1. Hf₁₆Sc₂₂N₃₉ [P3m1]: r2SCAN+rVV10 formation energy -2.17 eV/atom
2. Re₃RuNi₂O₁₁F [Amm2]: PBE0 formation energy -1.50 eV/atom
3. Sc₈ON₇ [Fm-3m]: r2SCAN formation energy -2.36 eV/atom
4. CrLiF₆ [P-1]: r2SCAN+U+rVV10 formation energy -2.53 eV/atom
5. AgGaOS [P21/c]: HSE06 formation energy -0.97 eV/atom
6. Bi₂VNb₄ [I4/mmm]: r2SCAN formation energy 0.03 eV/atom
7. VBiBa₂O₆ [Cmc2₁]: r2SCANh formation energy -2.64 eV/atom
8. murdochite-type MnNi₆O₈ [Fm-3m]: r2SCAN+U formation energy -1.37 eV/atom
9. AgGaV2O7 [C2]: HSE06 formation energy -1.99 eV/atom
10. TlPt₆Mg₅ [P4/nmm]: r2SCAN formation energy -0.76 eV/atom
11. CdBe4Te5 [Imm2]: r2SCAN+rVV10 formation energy -0.44 eV/atom
12. TcRe₄C₃ [Cmcm]: r2SCAN formation energy 0.07 eV/atom
13. Cs2ZnSi4 [Fddd]: r2SCAN formation energy -0.05 eV/atom
14. Ta2Ru [P4/mmm]: r2SCAN formation energy -0.31 eV/atom
15. Cu₂Cs₃Br₅ [Pnma]: r2SCAN+rVV10 formation energy -1.39 eV/atom
16. Sn₂Ca₅As₆ [P2/m]: r2SCAN formation energy -1.03 eV/atom